{"formula": "C8H6BrN", "sg": "P-1", "xc": "HSE06 hybrid DFT", "computed minimum direct energy gap [eV]": 4.53, "computed band gap with SOC [eV]": 4.40}